Calculated properties

crystal	space group	method	result
Am2BeSi2O7	P-421m, #113	DFT (r2SCAN)	theoretical E_g (direct) 0.38 eV; theoretical energy gap including spin-orbit interaction 0.05 eV
EuNa2P4O12	P4/nbm, #125	DFT (r2SCAN)	E_hull 8 meV per atom; cohesive energy (E_coh) 5.29 eV per atom; ρ 3.53 g/cm3